According to r2SCAN, orthorhombic CoPtZn₆ (space group No. 69) has an average QTAIM atomic volume of Co of 12.8 Å^3, an average QTAIM atomic volume of Pt of 19.8 Å^3 and an average QTAIM atomic volume of Zn of 12.8 Å^3.
According to r2SCAN, trigonal Cs₃O₁₄V₅ (space group No. 157) has an average QTAIM atomic volume of Cs of 34.9 Å^3, an average QTAIM atomic volume of V of 7.5 Å^3 and an average QTAIM atomic volume of O of 16.8 Å^3.
At the r²SCAN+U+rVV10 level, tetragonal Cl₄FRb₂V (space group No. 123) shows an average QTAIM atomic volume of Rb of 25.9 Å^3, an average QTAIM atomic volume of V of 8.9 Å^3, an average QTAIM atomic volume of Cl of 31.2 Å^3 and an average QTAIM atomic volume of F of 13.8 Å^3.
According to r2SCAN, orthorhombic CaCo₂Si₃ (space group No. 63) has an average QTAIM atomic volume of Ca of 13.1 Å^3, an average QTAIM atomic volume of Co of 13.3 Å^3 and an average QTAIM atomic volume of Si of 15.2 Å^3.